Computed values

ZnMn2TiO6 in #146, +1.5% biaxial strain in the (0001) plane by revPBE0 → calculated bandgap 3.4 eV
Ag6Ge2O7 in P21, -1% uniaxial strain along [001] by LDA → calculated bandgap 0.0 eV